First-principles data

BN [F-43m], C on N's site next to a vacancy of N, charge +1, spin 1/2, about Cs symmetry, nucleus: B with 4 N at 1.55 to 1.60 Å, 2.41 Å from the atom with the most spin, mean of 2 alike by PBEsol on HSE06 geometries -> isotropic hyperfine parameter a for ¹¹B 5.16 MHz, dipolar hyperfine coupling T of ¹¹B (A∥ = a_iso + 2T) 0.84 MHz, e²qQ/h for ¹¹B 0.61 MHz, net unpaired spin inside the atomic Voronoi polyhedron 0.007 electrons